{"compound": "tetragonal rutile O₂Sn(001) surface", "system": "film thickness 6.4 Å", "method": "PBEsol", "valence band maximum below the vacuum level [eV]": 6.95, "experimental value": "O2Sn (P42/mnm): ionisation energy = 8.6 eV"}
{"compound": "IrO₃Sr", "space_group": "Cmcm", "method": "PBE", "net magnetic moment μ [μ_B/atom]": 0.10}
{"compound": "In₂NP(112̄0) surface", "space_group": "P3m1", "system": "film thickness 5.8 Å", "method": "WC", "surface energy per unit area [J/m^2]": 0.67}
{"compound": "CdPbTe₂", "space_group": "R3̄m", "system": "aluminum substituting for cadmium, 25% Al doping", "method": "PBE", "a [Å]": 4.439, "length of lattice vector c [Å]": 22.05, "mean dopant–neighbour distance over the 6 closest atoms [Å]": 2.974, "per-atom volume change ΔV/V_0 [%]": -1.801}
{"compound": "zinc-blende GaP", "space_group": "F-43m", "system": "neutral Ga vacancy, 32-atom cell, Ga-rich", "method": "vdW-DF-cx", "remark": "doubtful: it includes the strain energy of another functional's geometry", "formation energy E_f [eV]": 4.18}
{"compound": "As₂CoKMn(100) surface", "space_group": "I4̄m2", "system": "film thickness 3.8 Å", "method": "PBEsol", "net magnetic moment μ [μ_B/atom]": 0.91}
{"compound": "S₇SeSn₂Zr₂", "space_group": "P3m1", "system": "indium substituting for tin (site 2 of 2), site fraction 1/6", "method": "PBE+D3(BJ)", "remark": "doubtful: the moment doesn't fit the electron count, so bands are partly filled on this k-mesh", "total spin moment m_s of the cell [μ_B]": 0.869, "largest single-site spin moment (m_max) [μ_B]": 0.069}
{"compound": "Ni₃Pd₂", "space_group": "C2/m", "method": "MACE-MPA-0 (machine-learned potential)", "G_VRH [GPa]": 62.92, "modulus of elasticity (Hill average) [GPa]": 169.0, "VRH Poisson's ratio": 0.343, "polycrystalline longitudinal sound velocity [km s⁻¹]": 5.112, "polycrystalline shear wave velocity [km s⁻¹]": 2.501, "Debye temperature Θ_D from the average sound velocity [K]": 357.1}
{"compound": "chalcopyrite AgAlSe2", "space_group": "I-42d", "system": "(110) surface, 8.5 Å film", "method": "r²SCAN", "surface energy per unit area [J/m^2]": 0.42}
{"compound": "GaInPSb", "space_group": "P3m1", "method": "PBEsol", "a [Å]": 4.198, "length of lattice vector c [Å]": 7.068, "density [g/cm3]": 5.190, "average nearest-neighbor distance ⟨d_NN⟩ [Å]": 2.551, "shortest interatomic distance d_min [Å]": 2.504}
{"compound": "HfTiSe4", "space_group": "I41/amd", "method": "PBEsol", "a [Å]": 8.819, "length of lattice vector c [Å]": 7.760, "density [g/cm3]": 5.967, "average nearest-neighbor distance ⟨d_NN⟩ [Å]": 2.388, "shortest interatomic distance d_min [Å]": 2.327}
{"compound": "B1 PbTe(001) surface", "system": "film thickness 9.7 Å", "method": "optB88-vdW", "valence band maximum below the vacuum level [eV]": 4.83, "experimental value": "PbTe (Fm-3m): ionisation energy = 5 eV (sum of gap and electron affinity)"}
{"compound": "C₂SiZr(112̄0) surface", "space_group": "P3m1", "system": "film thickness 6.6 Å", "method": "PBEsol", "computed band gap E_g [eV]": 0.23}
{"compound": "MoSi₄Ti", "space_group": "P2/c", "method": "LAK", "DOS near E_F (about ±0.4 eV) [states/eV per atom]": 0.356}
{"compound": "AsGa₆N₃P₂", "space_group": "P31m", "system": "zinc substituting for gallium (next to 3 N), 16.7% Zn doping", "method": "LDA", "a [Å]": 5.938, "length of lattice vector c [Å]": 5.973, "mean dopant–neighbour distance over the 3 closest atoms [Å]": 2.134, "per-atom volume change ΔV/V_0 [%]": -1.783}
{"compound": "HfS₂Se₂Sn", "space_group": "Pm", "method": "LDA (VWN)", "computed band gap E_g [eV]": 0.00}